Calculated properties

We ran r2SCAN on neutral Va_Y in pyrochlore Ti₂Y₂O₇ (Y-rich chemical potentials) and found that its formation energy is 12.70 eV. When neutral Va_B in W₂B [#140] (B-rich chemical potentials) is calculated with r2SCAN, the formation energy is 2.01 eV. When neutral Va_Si in ordered Ge₀.₁₈₇₅Si₀.₈₁₂₅ [#1] (1a position, fractional coordinates 0.88, 0.79, 0.98, silicon-rich environment) is calculated with r2SCAN, the formation energy is 3.59 eV. When neutral Va_Ag in wurtzite-stannite ZnAg₂GeS₄ (Ag-rich chemical potentials) is calculated with r2SCAN, the formation energy is 0.83 eV. When a neutral Si vacancy in gamma-Y2Si2O7 [P21/c] (Si-rich) is calculated with r2SCAN, the formation energy is 14.02 eV. We ran r2SCAN+U on neutral Va_P in beta-CrPO₄ [#63] (P-rich chemical potentials) and found that its formation energy is 11.00 eV. We ran r2SCAN on neutral Va_Ga in Heusler GaMnCo₂ (Ga-rich chemical potentials) (remark: ends as Co on Ga's site beside a vacancy of Co) and found that its formation energy is 1.85 eV. We ran r2SCAN on neutral Va_Ni in Ni₂LaSi [#166] (Ni-rich chemical potentials) and found that its formation energy is 1.12 eV.